First-principles data

compound, case, method, remark, "surface energy γ (mean of both faces, relative to the crystal and free H2O at 0 K) [J/m²]", formation energy relative to monoclinic P21/c bulk and gas-phase H2O at 0 K [meV per cation], ΔE_bulk of the parent phase relative to the m-phase (P21/c) [meV per cation]
free-standing (011) slab of polar orthorhombic (Pca21) HfO2 with 8 cation layers, "polar axis c, with 4 H2O taken up on each face and 1 × (H⁺ taken off on the positive face and H⁺ added on the negative face) per 37 Å² cell", PBEsol on r²SCAN+rVV10 geometries, not checked against measurements, -0.56, -101.5, 60.0